Formula; Symmetry; System; Method; Remark; Substitutional energy [eV]
Ca-Pd compound Ca₆Pd₅; C2/m, no. 12; platinum substituting for palladium (Pt_Pd) (site 1 of 3), on 1 of 15 sublattice sites; HSE06; -; -0.49
BeCdSe2; I-42d; B substituting for Be, 1 in 8; HSE06; doubtful: it includes the strain energy of another functional's geometry; 4.00
SrZn3Ga; I4mm; Al substituting for Ga, 1 in 5; PET-MAD-S 1.6 (machine-learned potential); -; 0.43
CoPSe; P21/c; Si substituting for P, 1 in 8; LDA; doubtful: it includes the strain energy of another functional's geometry; 0.65